Computed values

r2SCAN gives orthorhombic Hf2Ni3Al5 (Cmc2_1) a bulk modulus K of 142 GPa.